r2SCAN, at 300 K with vibrations predicts that cubic FeCo7 (Fm-3m) has a volume at 300 K with vibrations by r2SCAN of 11.07 Å³ per atom.
r2SCAN predicts that the (001) surface of Bi2MgO4 (C2/m) has an ionization energy of 5.60 eV.